Calculations on the gas-phase reaction Rh(Me-amd)(cod) + H2 → RhH(cod) + HMe-amd (Me-amd: N,N'-dimethylacetamidinato, cod: 1,5-cyclooctadiene) with PBE0-D3(BJ) yield a transition-state imaginary wavenumber (magnitude) of 290 cm-1, a TS H-H distance (bond cleaved) of 0.852 angstrom, a transition-state Rh-N bond length (bond being broken) of 2.761 angstrom, a RTS(N-H) for bond formation of 1.710 angstrom and a RTS(Rh-H) for bond formation of 1.815 angstrom.
With PBE0-D3(BJ), we obtain for the gas-phase reaction HfI4 + NH3 → HfI3(NH2) + HI a transition-state imaginary wavenumber (magnitude) of 568 cm-1, a transition-state N-H bond length (bond being broken) of 1.439 angstrom, a transition-state Hf-I bond length (bond being broken) of 4.120 angstrom, a RTS(I-H) for bond formation of 1.802 angstrom and a RTS(Hf-N) for bond formation of 2.061 angstrom.
With PBE0-D3(BJ), we obtain for the gas-phase reaction Al(C2H5)2Cl → AlH(C2H5)Cl + C2H4 a ν_imag of the transition state (magnitude) of 640 cm-1, a breaking C-H bond distance at the TS of 1.746 angstrom, a breaking Al-C bond distance at the TS of 2.122 angstrom and a r(Al···H) of the newly forming bond in the transition structure of 1.662 angstrom.
With PBE0-D3(BJ), we obtain for the gas-phase reaction In(OtBu)3 + H2O → In(OH)(OtBu)2 + tBuOH a transition-state imaginary wavenumber (magnitude) of 917 cm-1, a transition-state O-H bond length (bond being broken) of 1.205 angstrom, a transition-state In-O bond length (bond being broken) of 2.139 angstrom, a RTS(O-H) for bond formation of 1.229 angstrom and a RTS(In-O) for bond formation of 2.171 angstrom.
Calculations on the gas-phase reaction GaH2(NiPr2) → GaH2(NHiPr) + propene with PBE0-D3(BJ) yield a transition-state imaginary wavenumber (magnitude) of 1273 cm-1, a transition-state C-H bond length (bond being broken) of 1.662 angstrom, a transition-state N-C bond length (bond being broken) of 1.555 angstrom and a RTS(N-H) for bond formation of 1.171 angstrom.
With PBE0-D3(BJ), we obtain for the gas-phase reaction Si5H12 + HF → Si(SiH3)3F + SiH4 a transition-state imaginary wavenumber (magnitude) of 1105 cm-1, a transition-state F-H bond length (bond being broken) of 1.257 angstrom, a TS Si-Si distance (bond cleaved) of 2.612 angstrom, a RTS(Si-H) for bond formation of 1.752 angstrom and a RTS(Si-F) for bond formation of 2.020 angstrom.
With PBE0-D3(BJ), we obtain for the gas-phase reaction Ge(NMe2)4 → GeH(NMe2)3 + MeN=CH2 a transition-state imaginary wavenumber (magnitude) of 768 cm-1, a transition-state C-H bond length (bond being broken) of 1.871 angstrom, a transition-state Ge-N bond length (bond being broken) of 2.090 angstrom and a RTS(Ge-H) for bond formation of 1.811 angstrom.
Calculations on the gas-phase reaction InMe2(dmp) + H2O → InMe(OH)(dmp) + CH4 (dmp: 3-dimethylaminopropyl) with PBE0-D3(BJ) yield a transition-state imaginary wavenumber (magnitude) of 1061 cm-1, a transition-state O-H bond length (bond being broken) of 1.164 angstrom, a transition-state In-C bond length (bond being broken) of 2.495 angstrom, a RTS(C-H) for bond formation of 1.486 angstrom and a RTS(In-O) for bond formation of 2.272 angstrom.
With PBE0-D3(BJ), we obtain for the gas-phase reaction Nb(NEt2)5 + H2O → Nb(NEt2)4(OH) + HNEt2 a transition-state imaginary wavenumber (magnitude) of 767 cm-1, a transition-state O-H bond length (bond being broken) of 1.131 angstrom, a transition-state Nb-N bond length (bond being broken) of 2.278 angstrom, a RTS(N-H) for bond formation of 1.410 angstrom and a RTS(Nb-O) for bond formation of 2.340 angstrom.
Calculations on the gas-phase reaction CoCp2 + H2O → CoCp(OH) + CpH with PBE0-D3(BJ) (remark: a ground state's spin is unsure) yield a transition-state imaginary wavenumber (magnitude) of 1075 cm-1, a transition-state O-H bond length (bond being broken) of 1.349 angstrom, a transition-state Co-C bond length (bond being broken) of 3.049 angstrom, a RTS(C-H) for bond formation of 1.291 angstrom and a RTS(Co-O) for bond formation of 1.869 angstrom.
With PBE0-D3(BJ), we obtain for the gas-phase reaction Zn(OiPr)2 → ZnH(OiPr) + Me2CO a transition-state imaginary wavenumber (magnitude) of 615 cm-1, a transition-state C-H bond length (bond being broken) of 1.608 angstrom, a transition-state Zn-O bond length (bond being broken) of 1.994 angstrom and a RTS(Zn-H) for bond formation of 1.641 angstrom.
Calculations on the gas-phase reaction Y(iPr-fmd)3 + NH3 → Y(NH2)(iPr-fmd)2 + HiPr-fmd (iPr-fmd: N,N'-diisopropylformamidinato) with PBE0-D3(BJ) yield a transition-state imaginary wavenumber (magnitude) of 872 cm-1, a transition-state N-H bond length (bond being broken) of 1.366 angstrom, a transition-state Y-N bond length (bond being broken) of 3.509 angstrom, a RTS(N-H) for bond formation of 1.221 angstrom and a RTS(Y-N) for bond formation of 2.329 angstrom.
With PBE0-D3(BJ), we obtain for the gas-phase reaction Sn(dmamp)2 + HF → SnF(dmamp) + Hdmamp (dmamp: 1-dimethylamino-2-methyl-2-propoxo) a transition-state imaginary wavenumber (magnitude) of 137 cm-1, a transition-state F-H bond length (bond being broken) of 1.308 angstrom, a transition-state Sn-O bond length (bond being broken) of 2.350 angstrom, a RTS(O-H) for bond formation of 1.064 angstrom and a RTS(Sn-F) for bond formation of 2.440 angstrom.
With PBE0-D3(BJ), we obtain for the gas-phase reaction WCp2H2 + HF → WCp2HF + H2 a transition-state imaginary wavenumber (magnitude) of 837 cm-1, a transition-state F-H bond length (bond being broken) of 1.483 angstrom, a transition-state W-H bond length (bond being broken) of 2.232 angstrom, a forming H-H bond length in the transition state of 0.827 angstrom and a RTS(W-F) for bond formation of 2.502 angstrom.
Calculations on the gas-phase reaction B(OtBu)3 + NH3 → B(NH2)(OtBu)2 + tBuOH with PBE0-D3(BJ) yield a transition-state imaginary wavenumber (magnitude) of 1239 cm-1, a transition-state N-H bond length (bond being broken) of 1.343 angstrom, a transition-state B-O bond length (bond being broken) of 1.633 angstrom, a RTS(O-H) for bond formation of 1.162 angstrom and a RTS(B-N) for bond formation of 1.598 angstrom.
With ωB97M-V, we obtain for the gas-phase reaction SnI4 + NH3 → SnI3(NH2) + HI a transition-state imaginary wavenumber (magnitude) of 496 cm-1, a transition-state N-H bond length (bond being broken) of 1.491 angstrom, a transition-state Sn-I bond length (bond being broken) of 4.227 angstrom, a RTS(I-H) for bond formation of 1.767 angstrom and a RTS(Sn-N) for bond formation of 2.059 angstrom.
Calculations on the gas-phase reaction AsEt3 + NH3 → AsEt2(NH2) + C2H6 with PBE0-D3(BJ) yield a transition-state imaginary wavenumber (magnitude) of 453 cm-1, a transition-state N-H bond length (bond being broken) of 1.084 angstrom, a transition-state As-C bond length (bond being broken) of 2.626 angstrom, a RTS(C-H) for bond formation of 1.774 angstrom and a RTS(As-N) for bond formation of 2.045 angstrom.
Calculations on the gas-phase reaction Ir(Me-amd)(C2H4)2 + NH3 → Ir(NH2)(C2H4)2 + HMe-amd (Me-amd: N,N'-dimethylacetamidinato) with PBE0-D3(BJ) yield a transition-state imaginary wavenumber (magnitude) of 1042 cm-1, a transition-state N-H bond length (bond being broken) of 1.268 angstrom, a transition-state Ir-N bond length (bond being broken) of 3.243 angstrom, a RTS(N-H) for bond formation of 1.283 angstrom and a RTS(Ir-N) for bond formation of 2.070 angstrom.
With PBE0-D3(BJ), we obtain for the gas-phase reaction Al(CH3CH(CH3)O)Cl2 → AlHCl2 + CH3C(CH3)O a ν_imag of the transition state (magnitude) of 366 cm-1, a breaking C-H bond distance at the TS of 1.954 angstrom, a breaking Al-O bond distance at the TS of 1.845 angstrom and a r(Al···H) of the newly forming bond in the transition structure of 1.643 angstrom.
With PBE0-D3(BJ), we obtain for the gas-phase reaction Se(OiPr)2 + H2O → Se(OH)(OiPr) + iPrOH a transition-state imaginary wavenumber (magnitude) of 112 cm-1, a transition-state O-H bond length (bond being broken) of 1.709 angstrom, a transition-state Se-O bond length (bond being broken) of 2.202 angstrom, a RTS(O-H) for bond formation of 0.985 angstrom and a RTS(Se-O) for bond formation of 1.978 angstrom.
With PBE0-D3(BJ), we obtain for the gas-phase reaction Ga(NMe2) → GaH + MeN=CH2 a transition-state imaginary wavenumber (magnitude) of 116 cm-1, a transition-state C-H bond length (bond being broken) of 2.376 angstrom, a transition-state Ga-N bond length (bond being broken) of 2.322 angstrom and a RTS(Ga-H) for bond formation of 1.695 angstrom.
Calculations on the gas-phase reaction In(OiPr)3 + H2S → In(OiPr)2(SH) + iPrOH with PBE0-D3(BJ) yield a transition-state imaginary wavenumber (magnitude) of 176 cm-1, a transition-state S-H bond length (bond being broken) of 1.435 angstrom, a transition-state In-O bond length (bond being broken) of 2.068 angstrom, a RTS(O-H) for bond formation of 1.598 angstrom and a RTS(In-S) for bond formation of 2.696 angstrom.
With PBE0-D3(BJ), we obtain for the gas-phase reaction CH2C(OH)CHCO → CH2CCCO + H2O a ν_imag of the transition state (magnitude) of 1195 cm-1, a breaking C-H bond distance at the TS of 1.564 angstrom, a breaking C-O bond distance at the TS of 1.537 angstrom and a r(O···H) of the newly forming bond in the transition structure of 1.12 angstrom.
With PBE0-D3(BJ), we obtain for the gas-phase reaction V(NHtBu)4 → V(NH2)(NHtBu)3 + Me2C=CH2 a transition-state imaginary wavenumber (magnitude) of 912 cm-1, a transition-state C-H bond length (bond being broken) of 1.724 angstrom, a transition-state N-C bond length (bond being broken) of 1.562 angstrom and a RTS(N-H) for bond formation of 1.130 angstrom.
With PBE0-D3(BJ), we obtain for the gas-phase reaction Zn(N(CH3)2)(C2H5) → ZnH(N(CH3)2) + C2H4 a ν_imag of the transition state (magnitude) of 794 cm-1, a breaking C-H bond distance at the TS of 1.665 angstrom, a breaking Zn-C bond distance at the TS of 2.07 angstrom and a r(Zn···H) of the newly forming bond in the transition structure of 1.654 angstrom.
Calculations on the gas-phase reaction V(NtBu)(OiPr)3 → V(NtBu)H(OiPr)2 + Me2CO with PBE0-D3(BJ) yield a transition-state imaginary wavenumber (magnitude) of 202 cm-1, a transition-state C-H bond length (bond being broken) of 1.868 angstrom, a transition-state V-O bond length (bond being broken) of 2.194 angstrom and a RTS(V-H) for bond formation of 1.669 angstrom.
Calculations on the gas-phase reaction B(NEt2)3 + NH3 → B(NH2)(NEt2)2 + HNEt2 with PBE0-D3(BJ) yield a transition-state imaginary wavenumber (magnitude) of 1428 cm-1, a transition-state N-H bond length (bond being broken) of 1.251 angstrom, a transition-state B-N bond length (bond being broken) of 1.661 angstrom, a RTS(N-H) for bond formation of 1.341 angstrom and a RTS(B-N) for bond formation of 1.641 angstrom.
Calculations on the gas-phase reaction TeH(tBu) → Te + isobutane with PBE0-D3(BJ) yield a transition-state imaginary wavenumber (magnitude) of 944 cm-1, a transition-state Te-H bond length (bond being broken) of 1.697 angstrom, a transition-state Te-C bond length (bond being broken) of 2.533 angstrom and a RTS(C-H) for bond formation of 1.483 angstrom.
Calculations on the gas-phase reaction BMe2(NHEt) → BHMe2 + HN=CHMe with PBE0-D3(BJ) yield a transition-state imaginary wavenumber (magnitude) of 213 cm-1, a transition-state C-H bond length (bond being broken) of 2.011 angstrom, a transition-state B-N bond length (bond being broken) of 1.733 angstrom and a RTS(B-H) for bond formation of 1.252 angstrom.
Calculations on the gas-phase reaction YCp3 + H2O → YCp2(OH) + CpH with PBE0-D3(BJ) yield a transition-state imaginary wavenumber (magnitude) of 988 cm-1, a transition-state O-H bond length (bond being broken) of 1.362 angstrom, a transition-state Y-C bond length (bond being broken) of 3.650 angstrom, a RTS(C-H) for bond formation of 1.311 angstrom and a RTS(Y-O) for bond formation of 2.190 angstrom.
Calculations on the gas-phase reaction ZrEt(NMe2)3 → ZrH(NMe2)3 + C2H4 with PBE0-D3(BJ) yield a transition-state imaginary wavenumber (magnitude) of 268 cm-1, a transition-state C-H bond length (bond being broken) of 1.830 angstrom, a transition-state Zr-C bond length (bond being broken) of 2.609 angstrom and a RTS(Zr-H) for bond formation of 1.915 angstrom.
Calculations on the gas-phase reaction CoCp(cod) + H2 → CoH(cod) + CpH (cod: 1,5-cyclooctadiene) with PBE0-D3(BJ) yield a transition-state imaginary wavenumber (magnitude) of 908 cm-1, a TS H-H distance (bond cleaved) of 1.323 angstrom, a transition-state Co-C bond length (bond being broken) of 2.150 angstrom, a RTS(C-H) for bond formation of 1.399 angstrom and a RTS(Co-H) for bond formation of 1.525 angstrom.